Computed values

| crystal | symmetry | functional | unscreened plasma frequency [eV] | Fermi velocity vF (rms) [×10⁵ m/s] | product of electrical resistivity ρ and carrier mean free path λ [×10⁻¹⁶ Ω m²] | ħω_p,min [eV] | ωp,max [eV] | resistivity–mean free path product along the best axis [×10⁻¹⁶ Ω m²] |
|---|---|---|---|---|---|---|---|---|
| TiFe4Ga3 | Pmmm | r2SCAN | 4.23 | 4.46 | 14.2 | 3.25 | 5.02 | 11.4 |
| AcRhPO | No. 129 | r2SCAN | 3.41 | 5.37 | 23.2 | 0.30 | 4.17 | 15.5 |
| BaYPd2P2 | No. 164 | r2SCAN | 3.73 | 7.25 | 26.2 | 0.54 | 4.55 | 17.6 |
| Sc4AgZn3 | No. 166 | r2SCAN | 4.05 | 4.03 | 12.8 | 3.88 | 4.14 | 12.4 |
| CrU2Se6 | P21/c | r2SCAN | 1.25 | 1.84 | 71.0 | 0.86 | 1.51 | 55.3 |
| Ba2Pt6GaAl | No. 166 | r2SCAN | 2.42 | 5.25 | 48.4 | 1.06 | 2.86 | 35.3 |
| Ti5Mn4Pd | No. 123 | r2SCAN | 3.11 | 3.37 | 18.4 | 1.58 | 3.64 | 13.4 |
| Ag2ZnSbS4 | I-4 | r2SCAN | 1.03 | 1.75 | 95.0 | 0.86 | 1.11 | 82.1 |
| Y3MgRh8 | No. 160 | r2SCAN | 3.85 | 4.22 | 14.6 | 3.59 | 3.97 | 13.8 |
| Pd6ZnAl | No. 123 | r2SCAN | 5.53 | 4.38 | 8.56 | 5.22 | 5.67 | 8.32 |
| La4S2Br3 | P-3m1 | r2SCAN+rVV10 | 3.09 | 4.44 | 25.7 | 0.16 | 3.78 | 17.2 |
| ErB2C2 | No. 127 | r2SCAN | 5.28 | 7.84 | 15.1 | 5.15 | 5.34 | 14.2 |
| Cu2AgAu2Al2 | No. 12 | r2SCAN | 6.32 | 9.86 | 12.8 | 6.12 | 6.64 | 12.0 |
| YNi2RhGa4 | No. 166 | r2SCAN | 4.21 | 5.10 | 15.1 | 2.73 | 4.78 | 12.2 |
| TiWRh6 | P4/mmm | r2SCAN | 5.46 | 5.82 | 10.2 | 5.42 | 5.52 | 10.2 |
| MgHf3Ir4 | No. 166 | r2SCAN | 4.96 | 4.82 | 11.0 | 4.75 | 5.06 | 10.7 |
| Ti5Au | No. 65 | r2SCAN | 2.49 | 2.66 | 22.8 | 2.03 | 2.81 | 19.2 |
| NbSe2S | P21/m | r2SCAN+rVV10 | 4.78 | 7.78 | 19.6 | 1.65 | 7.28 | 11.3 |
| CaPd2Al2 | I4/mmm | r2SCAN | 5.73 | 7.10 | 11.2 | 4.20 | 6.35 | 9.06 |
| La2ZnSn2 | C2/m | r2SCAN | 1.54 | 3.78 | 82.3 | 1.34 | 1.67 | 71.6 |
| Sc2Co2Si | C2/c | r2SCAN | 2.31 | 2.72 | 27.5 | 1.43 | 2.95 | 18.3 |
| ScZr2TiO | No. 123 | r2SCAN | 2.90 | 3.20 | 19.2 | 2.53 | 3.07 | 17.4 |
| RhAs | No. 62 | r2SCAN | 3.14 | 3.73 | 20.9 | 2.52 | 3.58 | 16.5 |
| Y3CuZn3 | No. 12 | r2SCAN | 2.49 | 2.91 | 24.9 | 1.93 | 3.01 | 18.8 |